At the r2SCAN on HSE06 geometries level, the silver–lithium complex (Ag_{Zn}–Li_{Zn}) in ZnO (charge 0, spin 1, about Cs symmetry, nucleus: Zn with 4 O at 1.95 to 2.01 Å, 3.26 Å from the atom with the most spin) shows a quadrupole coupling eQVzz/h of ⁶⁷Zn of 10.7 MHz and a net spin on the atom (in its Voronoi cell) of 0.009 electrons.